DFT results

r²SCAN+U run on Ni(IO3)2 in P21 finished: largest atomic moment = 1.71 μB, magnetisation = 0.00 T, lead of parallel spins over the best other order = -1 meV per magnetic atom
HSE06 with spin-orbit coupling where it matters, averaged at 300 K, over all directions run on Mg2TeS in P-4m2 finished: mean hole mass in HSE06 = 0.67 mₑ
HSE06 with spin-orbit coupling run on Cu2ZnSiSe4 in I-4 finished: excess of the least direct gap over the band gap by HSE06 with spin-orbit coupling = 0.00 eV, narrowing of HSE06's band gap by spin-orbit coupling = 0.07 eV
r²SCAN+U+rVV10 run on CuO4 (010) surface in Pnnm finished: surface energy = 0.83 J/m2
hybrid DFT (HSE06) run on KYCdTe3 (potassium yttrium cadmium telluride) in Cmcm finished: theoretical least direct gap = 2.28 eV, theoretical band gap with spin-orbit coupling = 2.01 eV, density = 4.87 g/cm³, energy above competing phases = 33 meV/atom
DFT (r2SCAN) run on B82-Zr2Al in P63/mmc, interstitial O finished: change of the cell's net moment with one O atom added = 0.00 μB
hybrid DFT (HSE06) run on Ag2SnBr4 in I4/mmm finished: complexity factor of the holes in HSE06 = 8.8, hole mass in HSE06, in the lightest direction = 0.13 mₑ, least vertical distance from the holes' band to the next, near its edge, in HSE06 = 1.07 eV, assured complexity factor of the holes in HSE06 = 8.8, assured density-of-states mass of the holes in HSE06 = 0.80 mₑ
DFT (r2SCAN) run on Sn6SiO8 in P6_3mc finished: theoretical band gap = 2.09 eV
DFT (r2SCAN) run on Hf3HgC2 (hafnium mercury carbide) in P6_3/mmc finished: formation energy = -0.87 eV/atom
DFT (r2SCAN) run on Gd16ScAl15O47 (gadolinium scandium aluminum oxide) in P1 finished: volume = 10.6 Å³/atom
DFT (r2SCAN) run on WLi2O4-I finished: bulk modulus = 47 GPa
DFT (r2SCAN) run on MgSO4 (001) surface in I4_1/a finished: ionization potential = 8.14 eV